According to PBEsol, a sheet of ordered GaTe0.25Se0.25S0.5 has a directionally averaged hole effective mass (harmonic mean) of 0.198 mₑ.
At the SevenNet-l3i5 (machine-learned potential) level, Fe7Mn [#65] shows an E_f of -0.03 eV per atom.
According to HSE06, B1 neodymium monosulfide ([001] axis strained uniaxially by -2.4%) has a calculated band gap Eg of 0.00 eV. As measured, unstrained NdS (NaCl type, Fm-3m) has a band gap of 0 eV (a metal, no gap).
According to rSCAN, AuPtNb6 [#200] (-1.6% (001) biaxial strain) has a DOS near EF (about ±0.2 eV) of 1.143 states/eV per atom.
At the MS2 level, a sheet of Re2Se3S (on the lattice of Ta2Se3S) shows a DOS near EF (about ±0.2 eV) of 0.666 states/eV per atom, an electron spin polarization in an energy window around EF of 6.92 % and a maximum site-projected spin moment of 0.208 μB.
According to PBEsol, Ga2TaSc [#31] has a calculated band gap Eg of 0.00 eV.
At the MACE-MPA-0 (machine-learned potential) level, Sc3PO7 [#160] shows a bulk modulus K of 112 GPa.
At the PBEsol level, Ag3Li [#139] ((001) biaxial strain, ε∥ = +1.5%, ε⊥ = 0) shows a mean distance to the closest neighbouring atom of 2.856 Å, a shortest Ag–X distance (X in the first shell) of 2.856 Å and a longest center-to-vertex distance in the Ag coordination polyhedron of 2.866 Å.